cubic LuCu5 (F-43m, no. 216)
functional: r2SCAN
average volume per atom: 13.7 Å³ per atom